Calculations on Mg₁₆TeS₁₅ (space group I-43m) with r²SCAN yield a highest longitudinal piezoelectric stress constant of 0.33 C/m2, a largest d_33 over all crystal orientations of 5.4 pC/N, a largest g_33 over all crystal orientations of 90.5 mV m/N, a largest shear component of the piezoelectric tensor d_ij of 9.3 pC/N, a d_h of 0.0 pC/N and a largest squared coupling factor of the longitudinal thickness mode of 1.9 %.